- SrTaPt (P4/nmm): MS0 formation energy -0.42 eV/atom
- LaCuAu2 (I4/mmm): PBEsol formation energy -0.38 eV/atom
- Li2RuCl6 (R-3): r²SCAN+D3(BJ) formation energy -1.38 eV/atom
- ordered In0.5Ga0.5Sb0.5P0.5 (P4/nmm): r2SCAN formation energy 0.06 eV/atom
- BaSrScAsO6 (F-43m): PBEsol formation energy -2.71 eV/atom
- NbWMo (P3m1): SevenNet-l3i5 (machine-learned potential) formation energy -0.11 eV/atom
- Ti4MoPd (P4/mmm): MACE-MPA-0 (machine-learned potential) formation energy -0.25 eV/atom
- TaMo5 (Cmmm): HSE06 (remark: doubtful: it includes the strain energy of another functional's geometry) formation energy -0.09 eV/atom
- ScPt2Zn (I4/mmm): PBEsol formation energy -0.98 eV/atom
- ScGa4AlP6 (P3m1): HSE06 formation energy -0.63 eV/atom
- PbSi2CGe2 (P3m1): WC formation energy 0.41 eV/atom
- BiSc3Se6 (Pm): HSE06+D3(BJ) formation energy -1.55 eV/atom
- Zr2NbPd (P4/mmm): r2SCAN formation energy -0.34 eV/atom
- CdZn5S4Te2 (Cm): PBEsol+D3(BJ) (remark: doubtful: it includes the strain energy of another functional's geometry) formation energy -0.60 eV/atom
- GaAlNAs (R3m): BEEF-vdW formation energy -0.25 eV/atom
- ordered Zr0.2Ti0.8C (I4/m): SCAN (remark: doubtful: it includes the strain energy of another functional's geometry) formation energy -0.97 eV/atom